Computed values

the gas-phase silylation Ni(CH2CHCH2)2 + Si2H6 → Ni(CH2CHCH2)(SiH3) + SiH3CH2CHCH2 by transition-state theory with Eckart tunneling on ωB97M-V//ωB97X-D3(BJ) (remark: not checked against measurements; overstated, as the saddle lies below the reactants) -> log10 of the reaction probability per collision (100 °C, high-pressure limit) -9.9, log10 of the reaction probability per collision (200 °C, high-pressure limit) -7.5, log10 of the reaction probability per collision (300 °C, high-pressure limit) -6.8, log10 of the reaction probability per collision (400 °C, high-pressure limit) -6.6
Rh(CH2CHCH2)3 + (CH3)2NNH2 → Rh(CH3N(CH3)NH)(CH2CHCH2)2 + CH3CHCH2 (protonolysis, gas phase) by transition-state theory with Eckart tunneling on ωB97M-V//ωB97X-D3(BJ) (remark: this method missed its lab check on rates) -> log10 of the reaction probability per collision (100 °C, high-pressure limit) -17.1, log10 of the reaction probability per collision (200 °C, high-pressure limit) -15.1, log10 of the reaction probability per collision (300 °C, high-pressure limit) -13.8, log10 of the reaction probability per collision (400 °C, high-pressure limit) -12.8
the gas-phase reaction CH3CH2SH + Si(OH)(OSiH3)3 → H2O + Si(OSiH3)3(SCH2CH3), second reactant: a molecular model of a lone silanol; surface modeled: silica by transition-state theory with Eckart tunneling on ωB97M-V//ωB97X-D3(BJ) (remark: not checked against measurements) -> log10 of the reaction probability per collision (100 °C, high-pressure limit) -27.5, log10 of the reaction probability per collision (200 °C, high-pressure limit) -23.4, log10 of the reaction probability per collision (300 °C, high-pressure limit) -20.6, log10 of the reaction probability per collision (400 °C, high-pressure limit) -18.6
bare Mo(110) surface, reaction Mo(C6H6)2 → C12H11Mo* + H* (by C-H scission) at a full inhibitor layer of bis(dimethylamino)dimethylsilane (bound by SiMe2(NMe2)2 → SiC6H17N2* + ½ H2; 2.0 per nm²), surface cell area 1.54 nm², p = 10 Pa by transition-state theory on optB88-vdW//r2SCAN+rVV10 (remark: not checked against measurements; a structure isn't fully relaxed; an unconfirmed saddle; the inhibitors move aside, over an unknown barrier; with estimated vibrations) -> log10 of the reaction probability per collision (250 °C) -14.7
the gas-phase abstraction AlH(CH3)2 + H → AlH(CH2)(CH3) + H2 by transition-state theory with Eckart tunneling on ωB97M-V//ωB97X-D3(BJ) -> log10 of the reaction probability per collision (100 °C, high-pressure limit) -5.9, log10 of the reaction probability per collision (200 °C, high-pressure limit) -5.2, log10 of the reaction probability per collision (300 °C, high-pressure limit) -4.6, log10 of the reaction probability per collision (400 °C, high-pressure limit) -4.2
clean (100)-oriented TiN surface, reaction Ru(EtCp)2 → C14H17Ru* + H* (by C-H scission, on the surface's metal atoms; Ru(EtCp)2 = bis(ethylcyclopentadienyl)ruthenium) at a full inhibitor layer of hexanethiol (bound by HexSH → C6H13S* + ½ H2; 5.6 per nm²), surface cell area 1.78 nm², p = 10 Pa by transition-state theory on r2SCAN+rVV10 (remark: not checked against measurements; from a constrained structure, not a true saddle; with estimated vibrations) -> log10 of the reaction probability per collision (250 °C) -67.0
bare W(110) surface, reaction MoCl5 → MoCl4* + Cl* at a full inhibitor layer of hexanethiol (bound by HexSH → C6H13S* + ½ H2; 6.1 per nm²), surface cell area 1.48 nm², p = 10 Pa by transition-state theory on optB88-vdW//r2SCAN+rVV10 (remark: not checked against measurements; each molecule is taken to wait as the bound ion; from a constrained structure, not a true saddle; the inhibitors move aside, over an unknown barrier; the top may be a constrained point on the way into the layer; with estimated vibrations) -> log10 of the reaction probability per collision (400 °C) -26.1
amorphous Si3N4 with 4.3 NH2 and 4.3 NH per nm², reaction N-H* + Hf(NMe2)4 → N-Hf(NMe2)3* + HNMe2 (Hf(NMe2)4 = tetrakis(dimethylamido)hafnium) at a full inhibitor layer of 1,2,4-triazole (bound by triazole + NH2* → C2H2N3* + NH3; 3.4 per nm²), 1.16 nm² cell, gas at 10 Pa by transition-state theory on r2SCAN+rVV10 (remark: not checked against measurements; its edge-sharing tetrahedra may be unusually reactive; no saddle was found; one patch of a glass that a learned potential made; the products lie above the transition state; the slab has a lower form; with estimated vibrations) -> log10 of the reaction probability per collision (250 °C) -11.9
gas-phase ligand exchange Ir(hfac)(CO)2 + AlH3 → IrH(CO)2 + AlH2(hfac), hfac: hexafluoroacetylacetonate by transition-state theory with Eckart tunneling on ωB97M-V//ωB97X-D3(BJ) (remark: not checked against measurements; overstated, as the saddle lies below the reactants; the pair may be trapped as a complex) -> log10 of the reaction probability per collision (100 °C, high-pressure limit) -1.0, log10 of the reaction probability per collision (200 °C, high-pressure limit) -1.7, log10 of the reaction probability per collision (300 °C, high-pressure limit) -2.1, log10 of the reaction probability per collision (400 °C, high-pressure limit) -2.4
bare Co(0001) surface, reaction Ru(EtCp)2 → C14H17Ru* + H* (by C-H scission; Ru(EtCp)2 = bis(ethylcyclopentadienyl)ruthenium) at a full inhibitor layer of bis(dimethylamino)dimethylsilane (bound by SiMe2(NMe2)2 → SiC6H17N2* + ½ H2; 0.7 per nm²), surface cell area 1.47 nm², p = 10 Pa by transition-state theory on rev-vdW-DF2//r2SCAN+rVV10 (remark: not checked against measurements; the inhibitors move aside, over an unknown barrier; with estimated vibrations) -> log10 of the reaction probability per collision (250 °C) 0.0
AlN(0001) fully covered by NH2 and NH3 in a 3:1 ratio, one per top Al site, reaction N-H* + MoO2(acac)2 → N-MoO2(acac)* + Hacac (MoO2(acac)2 = bis(acetylacetonato)dioxomolybdenum), surface cell area 1.00 nm², p = 10 Pa by transition-state theory on r2SCAN+rVV10 (remark: this method missed its lab check on sticking probabilities; a higher saddle may lie on the way; an unconfirmed saddle; an upper limit; from a constrained structure, not a true saddle; the polar slab has an unscreened field) -> log10 of the reaction probability per collision (250 °C) -16.1
bare Ru(0001) surface, reaction RuO4 → RuO3* + O* at a full inhibitor layer of (dimethylamino)trimethylsilane (bound by SiMe3(NMe2) → SiC5H14N* + ½ H2; 1.9 per nm²), surface cell area 1.57 nm², p = 10 Pa by transition-state theory on optB88-vdW//r2SCAN+rVV10 (remark: not checked against measurements; from a constrained structure, not a true saddle; the inhibitors move aside, over an unknown barrier; with estimated vibrations) -> log10 of the reaction probability per collision (250 °C) 0.0
gas-phase reaction Hf(CH3O)3Cp + Si(OH)2(OSiH3)2 → Hf(OSi(OH)(OSiH3)2)(CH3O)3 + CpH, second reactant: a molecular model of a geminal silanol; surface modeled: silica by transition-state theory with Eckart tunneling on ωB97M-V//ωB97X-D3(BJ) (remark: not checked against measurements) -> log10 of the reaction probability per collision (100 °C, high-pressure limit) -11.4, log10 of the reaction probability per collision (200 °C, high-pressure limit) -10.9, log10 of the reaction probability per collision (300 °C, high-pressure limit) -10.6, log10 of the reaction probability per collision (400 °C, high-pressure limit) -10.3
amorphous TiO2 with 4.1×10¹⁴ OH/cm², reaction OH* + BuPO3H2 → O2P(OH)Bu* + H2O (BuPO3H2 = butylphosphonic acid), surface cell area 1.46 nm², p = 10 Pa by transition-state theory on rev-vdW-DF2//r2SCAN+rVV10 (remark: this method missed its lab check on sticking probabilities; an upper limit; no saddle was found; one patch of a glass that a learned potential made; the path is probably at a poor site; with estimated vibrations) -> log10 of the reaction probability per collision (250 °C) 0.0
model native oxide of Mo: a-MoO3, 4.1 OH nm⁻², reaction O-H* + Hf(OtBu)4 → O-Hf(OtBu)3* + tBuOH (Hf(OtBu)4 = tetrakis(tert-butoxo)hafnium), surface cell area 1.46 nm², p = 10 Pa by transition-state theory on r2SCAN+rVV10 (remark: this method missed its lab check on sticking probabilities; an upper limit; no saddle was found; one patch of a glass that a learned potential made; with estimated vibrations) -> log10 of the reaction probability per collision (250 °C) 0.0
4H-SiC(0001), with one OH on each top Si atom, reaction O-H* + Hf(NMe2)4 → O-Hf(NMe2)3* + HNMe2 (with further changes of bonds; Hf(NMe2)4 = tetrakis(dimethylamido)hafnium), 0.98 nm² cell, gas at 10 Pa by transition-state theory on HSE06-D3(BJ)//r2SCAN+rVV10 (remark: r2SCAN+rVV10 missed its lab check on sticking probabilities; no saddle was found; on the hexagonally stacked one of this polytype's two terraces) -> log10 of the reaction probability per collision (250 °C) -1.4
the gas-phase oxidative addition MoCp2 + Si2H6 → Mo(SiH3)2Cp2 by transition-state theory with Eckart tunneling on ωB97M-V//ωB97X-D3(BJ) (remark: this method missed its lab check on rates; needs a change of spin, so may be far slower; may be far slower at low pressure; a path in another spin may be far faster) -> log10 of the reaction probability per collision (100 °C, triplet path, high-pressure limit) -12.2, log10 of the reaction probability per collision (200 °C, triplet path, high-pressure limit) -10.7, log10 of the reaction probability per collision (300 °C, triplet path, high-pressure limit) -9.7, log10 of the reaction probability per collision (400 °C, triplet path, high-pressure limit) -9.0
amorphous SiO2 with 4.1 OH per nm², reaction [C4H10O3P]* + Ru(chd)(CO)3 → [C4H10O3P]Ru(chd)(CO)2* + CO (Ru(chd)(CO)3 = tricarbonyl(1,3-cyclohexadiene)ruthenium) at a full inhibitor layer of butylphosphonic acid (bound by BuPO3H2 + OH* → PC4H10O3* + H2O; 3.4 per nm²), less one molecule per cell,, 1.45 nm² cell, gas at 10 Pa by transition-state theory on HSE06-D3(BJ)//r2SCAN+rVV10 (remark: not checked against measurements; no saddle was found; one patch of a glass that a learned potential made; the products lie above the transition state; the slab has a lower form; with estimated vibrations) -> log10 of the reaction probability per collision (250 °C) -10.7
gas-phase reaction Hf(MeCp)2(CH3)2 + SiH3OH → Hf(OSiH3)(MeCp)(CH3)2 + MeCpH, second reactant: a molecular model of a lone silanol, in its smallest model; surface modeled: silica; MeCpH: 1-methylcyclopentadiene by transition-state theory with Eckart tunneling on ωB97M-V//ωB97X-D3(BJ) (remark: not checked against measurements; part of the path wasn't followed, so the barrier may be higher) -> log10 of the reaction probability per collision (100 °C, high-pressure limit) -14.4, log10 of the reaction probability per collision (200 °C, high-pressure limit) -12.7, log10 of the reaction probability per collision (300 °C, high-pressure limit) -11.5, log10 of the reaction probability per collision (400 °C, high-pressure limit) -10.7
protonolysis reaction MoOCl4(g) + H2O2(g) → MoO(OOH)Cl3(g) + HCl(g) by transition-state theory with Eckart tunneling on ωB97M-V//ωB97X-D3(BJ) (remark: this method missed its lab check on rates) -> log10 of the reaction probability per collision (100 °C, high-pressure limit) -8.5, log10 of the reaction probability per collision (200 °C, high-pressure limit) -7.8, log10 of the reaction probability per collision (300 °C, high-pressure limit) -7.3, log10 of the reaction probability per collision (400 °C, high-pressure limit) -6.9
gas-phase abstraction Ru(EtCp)(dmpd) + H → Ru(CH3C(CH2)CHC(CH2)CH2)(EtCp) + H2, dmpd: 2,4-dimethylpentadienyl by transition-state theory with Eckart tunneling on ωB97M-V//ωB97X-D3(BJ) (remark: not checked against measurements) -> log10 of the reaction probability per collision (100 °C, high-pressure limit) -6.0, log10 of the reaction probability per collision (200 °C, high-pressure limit) -5.3, log10 of the reaction probability per collision (300 °C, high-pressure limit) -4.8, log10 of the reaction probability per collision (400 °C, high-pressure limit) -4.4
gas-phase abstraction Ir(EtCp)(chd) + OH → Ir(cyclo[CH2CHCHCHCHCH])(EtCp) + H2O, chd: 1,3-cyclohexadiene by transition-state theory with Eckart tunneling on ωB97M-V//ωB97X-D3(BJ) (remark: not checked against measurements; part of the path wasn't followed, so the barrier may be higher; overstated, as the saddle lies below the reactants) -> log10 of the reaction probability per collision (100 °C, high-pressure limit) -0.6, log10 of the reaction probability per collision (200 °C, high-pressure limit) -1.2, log10 of the reaction probability per collision (300 °C, high-pressure limit) -1.7, log10 of the reaction probability per collision (400 °C, high-pressure limit) -2.0
amorphous HfO2 with 6.7 OH per nm², reaction O-H* + ZrCl4 → O-ZrCl3* + HCl, 1.19 nm² cell, gas at 10 Pa by transition-state theory on optB88-vdW//r2SCAN+rVV10 (remark: r2SCAN+rVV10 missed its lab check on sticking probabilities; one patch of a glass that a learned potential made; with estimated vibrations) -> log10 of the reaction probability per collision (250 °C) 0.0
gas-phase abstraction Rh(acac)3 + H → Rh(CH3C(O)CHC(CH2)O)(acac)2 + H2, acac: acetylacetonate by transition-state theory with Eckart tunneling on ωB97M-V//ωB97X-D3(BJ) (remark: not checked against measurements) -> log10 of the reaction probability per collision (100 °C, high-pressure limit) -5.6, log10 of the reaction probability per collision (200 °C, high-pressure limit) -4.9, log10 of the reaction probability per collision (300 °C, high-pressure limit) -4.3, log10 of the reaction probability per collision (400 °C, high-pressure limit) -3.9